* tetragonal Co1 Mn1 O6 Te1 [P4₂nm, no. 102], evaluated at temperature T = 300 K: r2SCAN+U 50% thermal conductivity accumulation frequency at 100 nm grain size 121 cm⁻¹, 90% thermal conductivity accumulation frequency at 100 nm grain size 244 cm⁻¹
* tetragonal Ag1 Al1 S4 Zn2 [I4̄2m, no. 121], evaluated at temperature T = 600 K: DFT (r2SCAN) 50% thermal conductivity accumulation frequency at 100 nm grain size 46 cm⁻¹, 90% thermal conductivity accumulation frequency at 100 nm grain size 125 cm⁻¹
* Ho(SeO3)F [P21/c], at 600 K: DFT (r2SCAN) 50% thermal conductivity accumulation frequency at 100 nm grain size 54 cm⁻¹, 90% thermal conductivity accumulation frequency at 100 nm grain size 276 cm⁻¹
* CuBS2 [P21], at 300 K: DFT (r2SCAN) 50% thermal conductivity accumulation frequency at 100 nm grain size 59 cm⁻¹, 90% thermal conductivity accumulation frequency at 100 nm grain size 204 cm⁻¹
* monoclinic Ag1 O8 Sc1 Se2 [C2/m, no. 12], evaluated at temperature T = 300 K: DFT (r2SCAN) 50% thermal conductivity accumulation frequency at 100 nm grain size 99 cm⁻¹, 90% thermal conductivity accumulation frequency at 100 nm grain size 377 cm⁻¹
* hexagonal H9 K2 Re1 [P6̄2m, no. 189], evaluated at temperature T = 300 K: DFT (r2SCAN) 50% thermal conductivity accumulation frequency at 100 nm grain size 36 cm⁻¹, 90% thermal conductivity accumulation frequency at 100 nm grain size 68 cm⁻¹
* rhombohedral In2 Mg1 O6 Sn1 [R3, no. 146], evaluated at temperature T = 300 K: DFT (r2SCAN) 50% thermal conductivity accumulation frequency at 100 nm grain size 81 cm⁻¹, 90% thermal conductivity accumulation frequency at 100 nm grain size 163 cm⁻¹
* trigonal As1 Mg1 Mn1 O6 [P3̄1c, no. 163], evaluated at temperature T = 300 K: r2SCAN+U 50% thermal conductivity accumulation frequency at 100 nm grain size 122 cm⁻¹, 90% thermal conductivity accumulation frequency at 100 nm grain size 212 cm⁻¹